First-principles data

| formula | case | method | remark | electric quadrupole coupling constant C_Q of the O-17 nucleus [MHz] |
|---|---|---|---|---|
| amorphous InGaZnO4 | O atom (bonded to 2 In, 1 Ga and 1 Zn at 1.98 to 2.25 Å), defect-free, quenched sample 4 | LAK on r²SCAN geometries | such values missed their lab check; a learned potential made the glass; the sign means little, as η is near 1 | 0.72 |